Simulation summary

Crystal & System & Functional & M$_{tot}$(host cell + one C atom) − M$_{tot}$(host cell) [μB] \\
\hline
alpha-NbO$_{2}$ & carbon interstitial & r²SCAN & 0.00 \\